DFT results

PtPd5 [P-6m2]
functional: DFT-HSE06
calculated electronic band gap: 0.00 eV

CsMnTe2 [P-1]
functional: MS1
maximum local spin moment: 3.899 μ_B

Pb2Ta15O32 [R-3]
functional: DFT-r2SCAN
remark: doubtful: the cell is unstable against strain in DFT
bulk modulus K: 122 GPa

HgZn4STe4 [R3m]
functional: DFT-r2SCAN
formation enthalpy: -0.50 eV per atom

ZrTa3Ga2 [Fmm2], (110) surface, 6.7 Å film
functional: AM05
remark: doubtful: it includes the strain energy of another functional's geometry
surface formation energy: 2.47 J/m^2

HfTa2N [P4/nmm], (100) surface, 6.5 Å film
functional: DFT-r2SCAN
calculated electronic band gap: 0.00 eV

Pd2Si [P31m]
functional: DFT-HSE06
DOS within ~0.4 eV of EF: 0.174 states/eV per atom

Zr2TiAu [P4/mmm], (110) surface, 4.4 Å film
functional: DFT-HSE06
DOS within ~0.2 eV of EF: 0.949 states/eV per atom

SrPbSe2 [P4/mmm], (110) face, 18.4-Å-thick slab
functional: DFT-PBEsol
electron affinity: 3.18 eV

Zr3Fe2Au [P4/mmm]
functional: DFT-HSE06
DOS within ~0.2 eV of EF: 0.464 states/eV per atom

La3Sc3As2S [Cm]
functional: r2SCAN+rVV10
DOS within ~0.4 eV of EF: 0.994 states/eV per atom

BaCo2Ga5 [Immm], (010) face, 10.3-Å-thick slab
functional: DFT-HSE06
remark: doubtful
DOS within ~0.2 eV of EF: 0.299 states/eV per atom

Sc7MoN8 [Fmmm], two dopants in close proximity
functional: DFT-r2SCAN
remark: doubtful
pairwise interaction energy ΔE_int (positive = repulsive): -0.671 eV

Fe3Co4Pt2Ni [P4mm], neutral Co vacancy (site 4 of 4), 40-atom supercell, elemental reference states
functional: PET-OMat-S (machine-learned potential)
formation energy: 1.08 eV

PdCuAl2 [P4/mmm], Co-for-Cu substitution, 1 out of 8
functional: DFT-r2SCAN
remark: doubtful
energy of substitution: -0.29 eV

B19 MoRh, (100) face, 8.8-Å-thick slab
functional: PET-OMat-S (machine-learned potential)
surface formation energy: 2.20 J/m^2